Computed values

r2SCAN run on monoclinic CdZn5O6 in Pm, no. 6, Al_Zn center (site 4 of 5), 1/10 substitution finished: lattice parameter a = 5.724 Å, unit-cell edge length b = 3.249 Å, c-axis lattice parameter = 7.990 Å, average distance from the dopant site to its 4 nearest neighbors = 1.789 Å, per-atom volume change ΔV/V0 = -0.560 %
r2SCAN run on rhombohedral Ti3MoC3N in R3m, no. 160, O_C center (site 1 of 3), 1/12 substitution finished: mean density of states in a window of roughly ±0.4 eV centred on EF = 0.320 states/eV per atom
PBEsol run on (110) orthorhombic BaYAgSe3 surface in Cmcm, no. 63, 8.1-Å-thick slab finished: valence band maximum below the vacuum level = 4.71 eV
r2SCAN+D3(BJ) run on tetragonal Ti3Se2 in I4/mmm, no. 139 finished: lattice parameter a = 3.349 Å, c-axis lattice parameter = 16.27 Å